Computed values

[vdW-DF] VNbO5 (010) surface [P2_1/m], 3.7 Å thin film: EA = 4.59 eV